DFT results

Compound; Symmetry; Theory; Magnetization M [μ_B/atom]
hexagonal Sr3AsP2; #189; r2SCAN+rVV10; 0.00